Calculated properties

We ran LAK ΔSCF on r²SCAN geometries on an In atom (with a share of the trapped electrons; neighbours O at 2.04, 2.12 and 2.17 Å; nearest metal In at 2.77 Å; 2.07 Å from the defect) at an O vacancy (charge 0; the missing O was bonded to 2 In and 1 Zn; nearest metals In at 2.1 Å, In at 2.2 Å, Zn at 2.5 Å, Zn at 2.8 Å and Zn at 3.6 Å) in low-density a-InGaZnO₄ (ρ = 4.75 g/cm³) (remark: not checked against measurements; a learned potential made the glass) and found that its In 3d core-level binding energy shift relative to the In average in the defect-free film is 0.15 eV.
When an O atom (bonded to H and O, and to Ti of the surface) of intact adsorbed H2O2 on clean (100)-oriented TiN surface (adsorbed at a surface density of 0.86 × 10¹⁴ per cm²) is calculated with RPBE ΔSCF on r²SCAN+rVV10 geometries (remark: its lab check passed, but had no case like this; at best metastable, as a reacted form is lower), the BE(O 1s) relative to the Fermi edge with single-line experimental calibration is 533.40 eV.
We ran ωB97M-V//ωB97X-D3(BJ) on the gas-phase oxidative addition Ru(C2H5)Cp(CO) + CH3CH2I → Ru(C2H5)2CpI(CO) (remark: this method missed its lab check on activation energies; backside and radical paths weren't searched) and found that its singlet TS enthalpy relative to isolated reactants (T = 298 K) is 106.5 kJ mol⁻¹.
When an O atom (bonded to 1 In and 3 Zn; 2.67 Å from the defect) (the lower in coupling of 2 such) at an O vacancy holding one H (charge -1; as H on metal; the missing O was bonded to 4 Zn; nearest metals Zn at 1.5 Å, Zn at 1.7 Å, In at 2.1 Å, Zn at 2.7 Å and Zn at 3.3 Å) in amorphous indium gallium zinc oxide with an atomic ratio of In:Ga:Zn = 1:1:4 is calculated with LAK on r²SCAN geometries (remark: such values missed their lab check; a learned potential made the glass; it may ionize in a larger cell; metals trap two of the electrons, and in HSE06 such forms are almost never as stable as charge +1), the ¹⁷O NMR quadrupolar coupling parameter C_Q is 1.52 MHz.
We ran PBE0-D3(BJ) on the gas-phase reaction GeH3(NEtMe) → GeH2(NEtMe) + H and found that its bond-breaking enthalpy at 298 K is 314.5 kJ mol⁻¹ and its ΔS_rxn at 298 K and 1 bar is 116 J/(mol K).
We ran PBE0-D3(BJ)/SMD//B3LYP-D4 on the aqueous oxidation of the Si-H bond of Si(GeH3)(SiH3)(OH)-H (a cluster model of SiGe) by H2O2 (3 further explicit waters, etchant at 1 mol/L, an alternative to the lowest path found, multistep oxidation) (remark: this method missed its lab check) and found that its Gibbs free energy barrier at 25 °C (largest rise from the reactants or any preceding minimum) is 118.6 kJ mol⁻¹.
When an O atom (bonded to 3 In and 1 Ga at 2.05 to 2.42 Å) in amorphous In-Ga-Zn oxide (In:Ga:Zn = 4:1:1) (defect-free, quenched sample 3) is calculated with r²SCAN with semicore states (remark: such values missed their lab check; a learned potential made the glass), the ¹⁷O NMR quadrupolar coupling parameter C_Q is -2.65 MHz.
We ran non-spin-polarized r²SCAN+rVV10//rev-vdW-DF2 in VASP on the dissociation of adsorbed CH₂OH into adsorbed HCHO and H on Cu(111) (remark: the same calculation in rev-vdW-DF2 missed its lab check; these minima needn't be the lowest) and found that its forward Eb with the local minimum just ahead of the TS on the path as initial state is 1.033 eV and its reverse activation barrier from the local minimum immediately after the transition state is 1.036 eV.
We ran rev-vdW-DF2 on Co adatom overlayer on Al/Co-terminated CoAl(110) (surface cell area 0.91 nm²) (remark: not checked against measurements; at best metastable in rev-vdW-DF2; lies above a mixture of thinner and denser layers in rev-vdW-DF2) and found that its E_form per adsorbate (mean, 18.6 nm⁻², μ_Co = bulk Co) is 0.36 eV.
We ran LAK on r²SCAN geometries on an In atom (bonded to 6 O; 3.50 Å from the defect) at interstitial H (charge -1; as H on metal; nearest metals Zn at 1.6 Å, In at 1.9 Å, In at 2.9 Å, Zn at 3.1 Å and In at 3.5 Å) in non-crystalline In-Zn oxide of metal composition In:Zn = 5:1 (remark: such values missed their lab check, which had only other elements; a learned potential made the glass; usually not the lowest form at this charge) and found that its C_Q (e²qQ/h) of ¹¹⁵In is 254 MHz.
When the reaction [C4H10N]* + MoO2Cl2 → Cl* + [C4H10N]MoO2Cl at a full inhibitor layer of butylamine (bound by BuNH2 + OH* → C4H10N* + H2O; 3.6 per nm²) on amorphous Al₂O₃ film surface with an areal OH density of 7.2/nm² (1.11 nm² supercell) is calculated with ωB97M-V//r²SCAN+rVV10 (remark: not checked against measurements; from a constrained structure, not a true saddle; one patch of a glass that a learned potential made; the slab has a lower form), the transition-state energy referenced to the reactants at infinite separation is 0.43 eV and the activation barrier from the adsorbed state is 1.45 eV.
When antipolar o-Hf₀.₅Zr₀.₅O₂ (Pbca) with 3.12% Ca cation substitution compensated by 1.56% vacancies on the O sublattice (polar-phase (001) in-plane lattice, ε∥ = -1%, this phase in its lowest-energy epitaxial orientation, single quasirandom Zr₁₆Hf₁₅CaO₆₃ supercell) is calculated with GGA-PBEsol (remark: not checked against measurements), the film energy relative to the polar orthorhombic phase (Pca2_1) film is -16.4 meV per formula unit.
When the gas-phase dissociation NiCl2(thf) → NiCl2 + THF (thf: tetrahydrofuran) is calculated with ωB97M-V//ωB97X-D3(BJ) (remark: not checked against measurements), the D_0 is 1.06 eV.
We ran HSE06 ΔSCF on r²SCAN+rVV10 geometries on a surface Hf atom (bonded to 6 O, and to Cl of the adsorbate; 3.1 Å below the adsorbate-free surface's top heavy atom) beside the adsorbed product of the step O-H* + HfCl4 → O-HfCl3* + HCl on am-HfO₂ with a surface OH concentration of 6.7 per nm² (adsorbed at a surface density of 0.84 × 10¹⁴ per cm²) (remark: its lab check passed, but had no case like this; one small patch, and a learned potential made the glass; the product may have lower forms; less sure for a transition metal in a compound) and found that its Hf 4f7/2 binding energy shift relative to the substrate peak is 0.57 eV.
When Al_Ga+F near the a-SiO₂/a-InGaZnO₄ interface (model 2) (2.3 Å into the a-InGaZnO₄ from interface 1) is calculated with HISS (remark: one site in one model; the passivant doesn't stay bonded at the defect; includes a wider rearrangement of the stack; its depth differs with its charge; the same calculation in HSE06 missed its lab check), the defect level (+1/-1) above EV of a-InGaZnO₄ is 1.62 eV.
We ran r²SCAN+rVV10 on H2 adsorbed on amorphous Si3N4 with 4.3 NH2 and 4.3 NH per nm², carrying the product of N-H* + RuCp2 → N-Ru(C5H5)* + CpH (1.16 nm² cell) (remark: not checked against measurements; one patch of a glass that a learned potential made; the reference surface relaxed to a lower form; the slab has a lower form) and found that its energy of molecular adsorption, with negative values meaning bound is -0.10 eV.